Relaxed structures from a DFT study of O on Sb's site at the Sb core of the 90° Shockley partial in AlSb (F-43m)

They can include metastable forms and reference structures, such as a clean host or a free molecule. Learned potentials proposed many of the starting structures, and made any amorphous part.

The defect in the dipole's cell (Al288OSb287, charge -2, net moment 1 μB), relaxed in r2SCAN:
576
Lattice="21.3824 -21.4636 0.0156 23.9224 21.4636 -0.0279 0 0 17.4789" pbc="T T T"
Sb 22.128 -7.613 0.006
Sb 29.612 -7.622 0.002
Al 32.116 -6.75 0.022
Al 9.375 -6.688 0.008
Al 24.654 -6.706 0.003
Sb 32.18 -4.098 0.023
Sb 9.281 -4.005 0.011
Sb 24.788 -4.03 0.008
Al 4.174 -3.135 0.003
Al 19.796 -3.135 0.004
Al 27.318 -3.115 -0.001
Sb 20.172 -0.472 0.003
Al 1.221 0.438 0.011
Al 22.705 0.448 -0.005
Sb 23.028 3.116 0.004
Sb 30.655 3.069 -0.006
Sb 15.636 3.261 -0.009
Al 25.569 4.021 0.007
Al 18.128 4.083 0.003
Sb 33.334 6.524 -0.014
Sb 18.199 6.74 0.001
Sb 25.69 6.699 0.001
Al 20.704 7.614 -0.002
Al 28.23 7.582 0.005
Sb 20.723 10.281 -0.005
Sb 28.267 10.265 -0.005
Al 30.807 11.145 0.001
Al 15.697 11.186 -0.01
Al 23.229 11.18 -0.011
Sb 30.776 13.836 -0.014
Sb 15.646 13.857 -0.004
Sb 23.185 13.854 -0.021
Al 25.697 14.749 -0.021
Al 34.674 -3.22 0.141
Sb 3.779 -0.466 0.084
Al 8.664 0.424 0.056
Sb 35.049 -0.609 0.275
Al 15.104 0.67 0.32
Al 12.737 0.658 1.402
Sb 13.326 -3.906 2.015
Sb 37.673 -0.58 2.027
Al 13.262 -6.616 2.11
Al 42.722 0.441 2.095
Sb 11.941 3.17 2.053
Al 7.065 4.072 2.135
Al 14.384 4.155 2.146
Al 9.473 7.635 2.117
Sb 21.78 17.416 2.131
Al 24.27 18.322 2.139
Sb 23.888 20.991 2.136
Sb 18.456 -18.347 2.164
Al 20.971 -17.444 2.179
Sb 20.859 -14.767 2.182
Sb 28.364 -14.729 2.165
Al 15.739 -13.918 2.184
Al 23.373 -13.87 2.184
Sb 15.745 -11.21 2.179
Sb 23.337 -11.193 2.184
Sb 30.826 -11.178 2.164
Al 10.697 -10.27 2.193
Al 18.285 -10.297 2.189
Al 25.846 -10.284 2.188
Al 33.344 -10.347 2.178
Sb 33.333 -7.706 2.183
Sb 18.332 -7.604 2.198
Sb 25.878 -7.613 2.19
Sb 10.71 -7.548 2.188
Al 20.877 -6.713 2.193
Al 28.39 -6.722 2.185
Sb 28.493 -4.051 2.188
Sb 5.497 -4.015 2.196
Sb 21.016 -4.03 2.204
Al 31.006 -3.172 2.198
Al 38.223 -3.179 2.165
Al 8.022 -3.055 2.235
Al 15.973 -3.076 2.16
Al 23.565 -3.122 2.192
Sb 23.905 -0.454 2.194
Sb 31.301 -0.503 2.174
Al 5.103 0.448 2.241
Al 19.054 0.439 2.227
Al 26.464 0.455 2.154
Sb 4.606 3.106 2.174
Sb 19.296 3.117 2.192
Sb 26.832 3.119 2.189
Al 37.162 3.838 2.164
Al 21.81 4.018 2.195
Al 29.415 3.982 2.195
Sb 37.126 6.571 2.163
Sb 21.927 6.695 2.186
Sb 29.506 6.67 2.186
Sb 14.447 6.799 2.178
Al 32.082 7.489 2.187
Al 16.955 7.632 2.176
Al 24.445 7.6 2.188
Sb 32.101 10.213 2.176
Sb 16.955 10.293 2.171
Sb 24.483 10.28 2.178
Al 19.459 11.172 2.172
Al 27.008 11.177 2.179
Sb 19.41 13.838 2.157
Sb 26.98 13.86 2.168
Al 21.904 14.745 2.155
Al 29.51 14.761 2.175
Al 35.819 -6.815 2.257
Sb 35.788 -4.176 2.339
Sb 16.557 -0.453 2.258
Sb 34.532 2.953 2.262
Sb 7.707 -0.379 2.405
Al 33.843 0.328 2.458
Sb 12.776 -0.413 3.935
Al 38.97 0.416 4.172
Sb 14.508 -7.536 4.333
Sb 39.472 -4.085 4.344
Al 12.168 -3.014 4.259
Sb 41.549 -0.467 4.297
Al 1.229 0.445 4.324
Al 30.117 0.434 4.325
Sb 15.549 3.114 4.313
Sb 38.563 3.08 4.337
Al 41.09 4.007 4.325
Al 10.737 4.118 4.262
Sb 10.719 6.774 4.29
Sb 23.168 13.843 4.341
Al 25.679 14.739 4.344
Sb 25.556 17.414 4.327
Al 20.545 18.33 4.325
Sb 22.241 -18.348 4.363
Al 24.743 -17.446 4.373
Sb 17.065 -14.774 4.363
Sb 24.623 -14.773 4.369
Al 19.591 -13.874 4.368
Al 27.123 -13.872 4.365
Sb 11.961 -11.213 4.376
Sb 19.564 -11.192 4.369
Sb 27.074 -11.205 4.368
Al 14.486 -10.251 4.355
Al 22.089 -10.296 4.371
Al 29.578 -10.326 4.356
Sb 29.575 -7.675 4.368
Sb 22.131 -7.617 4.373
Al 32.094 -6.882 4.369
Al 17.073 -6.67 4.381
Al 24.652 -6.708 4.374
Al 9.456 -6.569 4.379
Sb 32.091 -4.253 4.363
Sb 17.174 -3.979 4.395
Sb 24.784 -4.034 4.377
Sb 9.485 -3.831 4.385
Al 4.141 -3.145 4.363
Al 19.768 -3.113 4.387
Al 27.31 -3.133 4.374
Sb 3.765 -0.473 4.356
Sb 27.601 -0.464 4.373
Al 15.277 0.423 4.414
Al 22.724 0.446 4.42
Sb 23.046 3.117 4.38
Sb 30.67 3.073 4.402
Sb 8.242 3.25 4.352
Al 18.05 4.017 4.363
Al 25.589 4.02 4.378
Sb 33.332 6.588 4.417
Sb 18.158 6.697 4.365
Sb 25.709 6.703 4.37
Al 35.875 7.531 4.354
Al 13.212 7.649 4.362
Al 20.671 7.583 4.363
Al 28.252 7.594 4.37
Sb 13.205 10.296 4.368
Sb 20.702 10.255 4.352
Sb 28.296 10.286 4.361
Al 15.724 11.125 4.379
Al 23.209 11.167 4.357
Al 30.845 11.171 4.362
Sb 15.704 13.769 4.399
Sb 30.846 13.889 4.351
Al 18.175 14.714 4.353
Al 34.525 -3.306 4.53
Sb 20.162 -0.451 4.468
Al 33.308 3.873 4.457
Al 8.824 0.659 4.69
Sb 34.055 -0.689 5.025
Al 11.184 0.649 5.778
Sb 31.433 -0.66 6.363
Sb 37.952 -0.513 6.431
Sb 11.91 3.167 6.431
Sb 18.46 -18.343 6.546
Al 15.794 -13.863 6.549
Sb 15.77 -11.17 6.538
Sb 30.83 -11.182 6.54
Al 13.259 -6.616 6.54
Sb 5.466 -4.046 6.539
Sb 13.316 -3.904 6.535
Al 30.986 -3.283 6.545
Al 38.236 -3.192 6.524
Al 7.979 -3.078 6.548
Al 42.822 0.456 6.463
Sb 4.595 3.116 6.548
Al 14.402 4.044 6.511
Sb 14.431 6.715 6.533
Sb 21.916 6.689 6.549
Sb 37.191 6.674 6.543
Al 9.479 7.623 6.492
Al 24.438 7.592 6.548
Sb 24.475 10.272 6.54
Al 19.462 11.14 6.54
Al 27 11.164 6.541
Sb 19.433 13.803 6.524
Sb 26.965 13.845 6.528
Al 21.919 14.739 6.531
Al 29.493 14.738 6.524
Sb 21.81 17.414 6.509
Al 24.299 18.326 6.52
Sb 23.989 21.005 6.511
Al 20.978 -17.445 6.555
Sb 20.861 -14.767 6.558
Sb 28.36 -14.723 6.567
Al 23.376 -13.874 6.559
Sb 23.335 -11.196 6.559
Al 10.699 -10.269 6.564
Al 18.308 -10.282 6.553
Al 25.844 -10.293 6.552
Al 33.338 -10.319 6.57
Sb 33.333 -7.672 6.58
Sb 18.351 -7.599 6.551
Sb 25.869 -7.623 6.56
Sb 10.709 -7.55 6.562
Al 28.384 -6.752 6.558
Al 35.846 -6.847 6.604
Al 20.893 -6.71 6.559
Sb 35.821 -4.206 6.644
Sb 28.467 -4.089 6.566
Sb 21.034 -4.033 6.559
Al 23.581 -3.122 6.568
Al 15.93 -3.044 6.602
Sb 7.374 -0.455 6.644
Sb 23.967 -0.46 6.595
Al 4.881 0.436 6.589
Al 18.84 0.449 6.633
Al 26.508 0.461 6.599
Sb 19.266 3.112 6.554
Sb 26.836 3.128 6.573
Al 21.792 4.008 6.554
Al 29.409 4 6.571
Al 37.288 3.984 6.555
Al 7.065 4.078 6.563
Sb 29.503 6.685 6.567
Al 32.071 7.52 6.599
Al 16.935 7.595 6.556
Sb 32.097 10.235 6.563
Sb 16.954 10.259 6.573
Sb 34.75 3.048 6.671
Sb 16.226 -0.37 6.774
Al 35.505 0.466 6.932
Sb 11.149 -0.438 8.292
Al 11.794 -3.04 8.619
Al 39.176 0.44 8.567
Al 10.747 4.106 8.629
Sb 22.247 -18.347 8.744
Al 24.744 -17.442 8.748
Sb 17.07 -14.761 8.741
Sb 24.635 -14.763 8.745
Al 19.597 -13.863 8.746
Al 27.122 -13.818 8.74
Sb 19.565 -11.179 8.745
Sb 27.095 -11.153 8.741
Al 14.495 -10.286 8.73
Al 22.093 -10.285 8.746
Al 29.607 -10.273 8.725
Sb 14.54 -7.587 8.703
Sb 29.632 -7.607 8.743
Al 9.373 -6.686 8.747
Al 17.096 -6.702 8.739
Sb 39.492 -4.139 8.68
Sb 9.277 -4.003 8.75
Sb 17.232 -4.023 8.737
Al 4.177 -3.135 8.744
Al 19.802 -3.13 8.748
Sb 20.185 -0.467 8.749
Sb 27.851 -0.462 8.722
Sb 41.679 -0.475 8.67
Al 30.485 0.418 8.72
Sb 8.304 3.117 8.718
Sb 23.029 3.119 8.744
Sb 30.722 3.082 8.738
Sb 38.583 3.073 8.742
Sb 15.633 3.261 8.731
Al 25.57 4.024 8.747
Al 41.105 4.021 8.721
Al 18.124 4.085 8.742
Sb 18.197 6.742 8.741
Sb 25.687 6.702 8.74
Sb 10.712 6.763 8.678
Al 35.873 7.532 8.738
Al 13.216 7.62 8.717
Al 20.701 7.616 8.736
Al 28.228 7.582 8.746
Sb 13.208 10.275 8.731
Sb 20.722 10.282 8.732
Sb 28.265 10.267 8.732
Al 23.228 11.18 8.727
Al 30.803 11.152 8.736
Sb 30.772 13.842 8.721
Sb 23.187 13.854 8.718
Al 18.186 14.671 8.707
Al 25.699 14.75 8.718
Sb 25.585 17.426 8.709
Al 20.557 18.307 8.697
Sb 11.959 -11.211 8.754
Sb 22.136 -7.604 8.75
Al 24.663 -6.7 8.75
Al 32.143 -6.728 8.759
Sb 32.215 -4.057 8.773
Sb 24.803 -4.02 8.755
Al 27.339 -3.113 8.753
Sb 3.793 -0.465 8.833
Al 1.243 0.444 8.769
Al 8.655 0.424 8.795
Al 22.723 0.449 8.753
Sb 33.35 6.546 8.787
Al 15.711 11.152 8.763
Sb 15.681 13.815 8.805
Al 34.761 -3.292 8.888
Al 33.359 3.802 8.877
Al 15.098 0.67 9.058
Sb 35.298 -0.697 9.402
Al 12.731 0.657 10.139
Sb 37.934 -0.678 10.628
Sb 13.324 -3.904 10.754
Sb 11.939 3.169 10.793
Sb 18.484 -18.338 10.925
Al 20.995 -17.434 10.931
Sb 20.87 -14.758 10.929
Sb 28.37 -14.718 10.908
Al 15.742 -13.924 10.928
Al 23.383 -13.861 10.928
Sb 15.746 -11.213 10.922
Sb 23.349 -11.185 10.928
Sb 30.834 -11.156 10.91
Al 10.697 -10.26 10.94
Al 18.286 -10.296 10.931
Al 25.858 -10.273 10.931
Al 33.347 -10.312 10.929
Sb 33.338 -7.656 10.942
Sb 18.335 -7.603 10.94
Sb 25.895 -7.602 10.933
Sb 10.709 -7.541 10.929
Al 20.882 -6.708 10.936
Al 28.409 -6.708 10.929
Al 13.262 -6.613 10.851
Sb 5.496 -4.011 10.938
Sb 21.026 -4.026 10.945
Sb 28.513 -4.04 10.939
Al 38.285 -3.314 10.886
Al 15.972 -3.075 10.899
Al 23.578 -3.115 10.939
Sb 23.964 -0.451 10.935
Al 26.553 0.444 10.91
Al 42.776 0.456 10.899
Sb 4.61 3.112 10.917
Sb 19.294 3.118 10.928
Sb 26.839 3.117 10.92
Al 37.158 3.817 10.945
Al 21.806 4.024 10.932
Al 29.419 3.972 10.935
Al 7.068 4.08 10.876
Al 14.383 4.152 10.887
Sb 37.128 6.556 10.912
Sb 21.923 6.7 10.924
Sb 29.506 6.666 10.92
Sb 14.449 6.795 10.921
Al 32.065 7.534 10.94
Al 16.96 7.619 10.928
Al 24.441 7.604 10.925
Al 9.477 7.652 10.861
Sb 32.093 10.246 10.918
Sb 16.967 10.276 10.939
Sb 24.481 10.284 10.917
Al 19.469 11.161 10.92
Al 27.006 11.18 10.917
Sb 19.427 13.825 10.913
Sb 26.979 13.863 10.909
Al 21.919 14.735 10.905
Al 29.507 14.766 10.913
Sb 21.801 17.407 10.891
Al 24.287 18.321 10.892
Sb 23.924 20.993 10.908
Al 35.826 -6.786 11.037
Al 31.024 -3.16 10.965
Al 8.021 -3.053 10.976
Sb 16.552 -0.453 10.995
Sb 31.481 -0.518 11.021
Al 19.047 0.441 10.962
Al 5.106 0.453 10.993
Sb 7.708 -0.377 11.15
Sb 34.566 2.793 11.14
Sb 35.796 -4.121 11.16
Al 34.05 0.049 11.644
Sb 12.775 -0.413 12.672
Al 12.167 -3.013 12.999
Sb 41.462 -0.481 13.017
Al 38.845 0.377 13.007
Al 10.738 4.121 13.002
Sb 10.721 6.779 13.03
Sb 22.258 -18.34 13.115
Al 24.758 -17.431 13.118
Sb 17.056 -14.786 13.108
Sb 24.641 -14.755 13.113
Al 19.585 -13.878 13.112
Al 27.14 -13.841 13.108
Sb 11.959 -11.219 13.116
Sb 19.563 -11.196 13.11
Sb 27.108 -11.165 13.11
Al 14.481 -10.257 13.097
Al 22.09 -10.294 13.112
Al 29.613 -10.255 13.099
Sb 22.139 -7.614 13.113
Sb 29.644 -7.584 13.112
Sb 14.507 -7.541 13.073
Al 17.07 -6.673 13.121
Al 24.662 -6.699 13.115
Al 32.161 -6.708 13.123
Al 9.455 -6.564 13.12
Sb 39.475 -4.105 13.123
Sb 17.172 -3.981 13.132
Sb 24.804 -4.025 13.118
Sb 32.229 -4.032 13.138
Sb 9.485 -3.827 13.125
Al 4.144 -3.144 13.111
Al 19.765 -3.114 13.123
Al 27.334 -3.115 13.131
Sb 3.77 -0.471 13.112
Sb 27.713 -0.456 13.131
Al 22.722 0.446 13.137
Al 1.236 0.45 13.099
Sb 15.551 3.111 13.051
Sb 23.042 3.117 13.112
Sb 30.656 3.08 13.139
Sb 38.571 3.051 13.086
Sb 8.244 3.253 13.092
Al 18.053 4.01 13.105
Al 25.584 4.02 13.108
Al 41.094 3.997 13.077
Sb 33.319 6.611 13.137
Sb 18.165 6.687 13.111
Sb 25.704 6.704 13.103
Al 35.865 7.523 13.097
Al 20.673 7.584 13.108
Al 28.246 7.595 13.103
Al 13.214 7.654 13.1
Sb 13.205 10.302 13.106
Sb 20.707 10.256 13.104
Sb 28.293 10.288 13.096
Al 15.719 11.136 13.129
Al 23.213 11.165 13.102
Al 30.835 11.192 13.102
Sb 23.173 13.841 13.094
Sb 30.842 13.904 13.091
Al 18.18 14.701 13.106
Al 25.683 14.738 13.091
Sb 25.56 17.413 13.082
Al 20.539 18.322 13.071
Al 34.584 -2.767 13.195
O 34.522 -0.887 13.181
Sb 20.159 -0.452 13.195
Al 15.275 0.421 13.152
Al 30.28 0.408 13.211
Al 33.272 3.906 13.206
Sb 15.699 13.786 13.166
Al 8.828 0.661 13.432
Al 11.188 0.651 14.518
Al 34.677 -0.055 14.951
Sb 37.569 -0.538 15.127
Al 42.721 0.434 15.219
Sb 11.913 3.168 15.169
Al 14.406 4.043 15.248
Al 9.482 7.634 15.229
Sb 23.921 21.005 15.249
Sb 18.457 -18.352 15.291
Al 20.974 -17.447 15.297
Sb 20.859 -14.768 15.298
Sb 28.365 -14.716 15.307
Al 15.74 -13.92 15.288
Al 23.376 -13.867 15.297
Sb 15.746 -11.213 15.275
Sb 23.344 -11.188 15.297
Sb 30.833 -11.168 15.277
Al 10.697 -10.269 15.3
Al 18.286 -10.305 15.291
Al 25.855 -10.272 15.29
Al 33.337 -10.3 15.3
Sb 33.319 -7.65 15.312
Sb 10.709 -7.55 15.3
Sb 18.34 -7.617 15.288
Sb 25.896 -7.599 15.297
Al 20.883 -6.72 15.295
Al 28.412 -6.697 15.297
Al 35.783 -6.712 15.294
Al 13.258 -6.617 15.278
Sb 5.47 -4.046 15.285
Sb 21.025 -4.041 15.293
Sb 28.535 -4.029 15.309
Sb 35.717 -4.035 15.303
Sb 13.315 -3.905 15.273
Al 7.982 -3.078 15.29
Al 23.572 -3.128 15.299
Al 31.045 -3.1 15.316
Al 38.184 -3.143 15.258
Al 15.929 -3.045 15.34
Sb 23.944 -0.465 15.309
Sb 31.706 -0.508 15.28
Al 4.892 0.439 15.335
Al 26.477 0.458 15.297
Sb 34.615 2.77 15.255
Sb 4.603 3.119 15.291
Sb 19.269 3.107 15.294
Sb 26.817 3.126 15.302
Al 37.154 3.838 15.262
Al 21.795 4.006 15.292
Al 29.385 4.008 15.304
Al 7.071 4.085 15.304
Sb 37.134 6.569 15.271
Sb 14.435 6.713 15.267
Sb 21.919 6.686 15.291
Sb 29.493 6.692 15.297
Al 32.056 7.542 15.317
Al 16.938 7.593 15.295
Al 24.44 7.589 15.288
Sb 16.957 10.257 15.31
Sb 24.478 10.269 15.283
Sb 32.089 10.251 15.293
Al 19.461 11.149 15.289
Al 27.003 11.162 15.282
Sb 19.425 13.813 15.287
Sb 26.968 13.843 15.272
Al 21.911 14.745 15.276
Al 29.494 14.739 15.271
Sb 21.792 17.42 15.264
Al 24.282 18.33 15.265
Sb 7.381 -0.455 15.387
Al 18.837 0.445 15.365
Sb 16.224 -0.372 15.51
Sb 11.157 -0.438 17.032
Al 38.876 0.347 17.329
Sb 14.536 -7.596 17.439
Sb 39.42 -4.088 17.439
Al 11.797 -3.041 17.359
Sb 41.481 -0.473 17.385
Al 30.311 0.404 17.373
Sb 38.525 3.032 17.443
Al 41.048 3.992 17.442
Al 10.75 4.106 17.366
Sb 10.713 6.762 17.411
Al 13.218 7.619 17.447
Al 18.149 14.719 17.449
Sb 25.581 17.425 17.445
Al 20.497 18.328 17.431
Sb 22.244 -18.351 17.481
Al 24.74 -17.444 17.486
Sb 17.045 -14.784 17.475
Sb 24.63 -14.766 17.482
Al 19.575 -13.877 17.48
Al 27.117 -13.823 17.478
Sb 11.953 -11.229 17.484
Sb 19.554 -11.192 17.481
Sb 27.086 -11.16 17.478
Al 14.487 -10.297 17.463
Al 22.083 -10.293 17.48
Al 29.596 -10.283 17.463
Al 17.09 -6.708 17.476
Sb 17.227 -4.028 17.474
Sb 27.722 -0.459 17.454
Sb 8.308 3.116 17.456
Al 33.298 3.771 17.461
Al 35.856 7.509 17.456
Sb 13.207 10.272 17.453
